Q: What does DFT (r2SCAN) give for Ti2CrAu intermetallic (P4/mmm)?
A: The L* is 77, the a* is -1, the CIELAB b* is -2 and the chroma (C*_ab) is 3.

Task: estimate the DFT (r2SCAN) result for Ca5MgCu (P4/mmm).
Answer: L* 89, a* -4, CIELAB b* 11 and chroma (C*_ab) 11

Q: What does DFT (r2SCAN) give for BaPt3GeSi (Cmcm)?
A: The L* is 70, the a* is 6, the CIELAB b* is -4 and the chroma (C*_ab) is 8.

Q: What does DFT (r2SCAN) give for RuIr (P-6m2)?
A: The L* is 87, the a* is -2, the CIELAB b* is 0.00 and the chroma (C*_ab) is 2.

Task: estimate the DFT (r2SCAN) result for the calcium scandium hafnium phosphide Ca3ScHf2P6 (C2/m).
Answer: L* 69, a* -5, CIELAB b* 7 and chroma (C*_ab) 9

Q: What does r²SCAN+rVV10 give for ThBi intermetallic (Pm-3m)?
A: The L* is 78, the a* is -1, the CIELAB b* is -5 and the chroma (C*_ab) is 5.

Q: What does DFT (r2SCAN) give for Sc3MgNi4 intermetallic (R-3m)?
A: The L* is 69, the a* is 7, the CIELAB b* is 2 and the chroma (C*_ab) is 7.

Task: estimate the DFT (r2SCAN) result for Sc4SnSbO (Cmcm).
Answer: L* 70, a* -5, CIELAB b* 5 and chroma (C*_ab) 7

Q: What does DFT (r2SCAN) give for CaRhGa4 (Cmcm)?
A: The L* is 85, the a* is 0.00, the CIELAB b* is 5 and the chroma (C*_ab) is 5.

Task: estimate the DFT (r2SCAN) result for TiPt8 intermetallic (I4/mmm).
Answer: L* 85, a* 1, CIELAB b* -4 and chroma (C*_ab) 4

Task: estimate the DFT (r2SCAN) result for Li5Mg2Ag5 intermetallic (C2/m).
Answer: L* 93, a* 0.00, CIELAB b* 9 and chroma (C*_ab) 9

Task: estimate the DFT (r2SCAN) result for ScRh2 intermetallic (Fd-3m).
Answer: L* 88, a* -3, CIELAB b* 0.00 and chroma (C*_ab) 3

Q: What does DFT (r2SCAN) give for the lanthanum rhodium platinum arsenide La2Rh4PtAs3 (P-4m2)?
A: The L* is 76, the a* is 0.00, the CIELAB b* is 6 and the chroma (C*_ab) is 6.

Q: What does DFT (r2SCAN) give for Ca3Cu4Zn4 intermetallic (I-43m)?
A: The L* is 83, the a* is 9, the CIELAB b* is 7 and the chroma (C*_ab) is 11.

Q: What does DFT (r2SCAN) give for Ba2PdZn6Al intermetallic (R-3m)?
A: The L* is 82, the a* is -3, the CIELAB b* is 2 and the chroma (C*_ab) is 4.

Task: estimate the DFT (r2SCAN) result for YIrGa5 (P4/mmm).
Answer: L* 79, a* -1, CIELAB b* 4 and chroma (C*_ab) 4

Task: estimate the DFT (r2SCAN) result for ScNiBC (P4/nmm).
Answer: L* 75, a* 0.00, CIELAB b* 2 and chroma (C*_ab) 2

Q: What does DFT (r2SCAN) give for VPd2Au2 intermetallic (I4/mmm)?
A: The L* is 84, the a* is -2, the CIELAB b* is 7 and the chroma (C*_ab) is 7.

Q: What does DFT (r2SCAN) give for AlHf4N3 (P63/mmc)?
A: The L* is 84, the a* is -4, the CIELAB b* is 3 and the chroma (C*_ab) is 5.

Task: estimate the DFT (r2SCAN) result for La2Pt3AgAl4 (P-4m2).
Answer: L* 80, a* 3, CIELAB b* 5 and chroma (C*_ab) 5

Q: What does DFT (r2SCAN) give for Y3HfRh4 intermetallic (P4/mmm)?
A: The L* is 71, the a* is 5, the CIELAB b* is 11 and the chroma (C*_ab) is 12.

Task: estimate the r²SCAN+rVV10 result for LaMgBi2 (P4/mmm).
Answer: L* 75, a* 6, CIELAB b* 0.00 and chroma (C*_ab) 6

Q: What does DFT (r2SCAN) give for Ni2Zn intermetallic (P-3m1)?
A: The L* is 82, the a* is 0.00, the CIELAB b* is 8 and the chroma (C*_ab) is 8.

Q: What does DFT (r2SCAN) give for Pd3Ag intermetallic (Pmm2)?
A: The L* is 82, the a* is 1, the CIELAB b* is 3 and the chroma (C*_ab) is 3.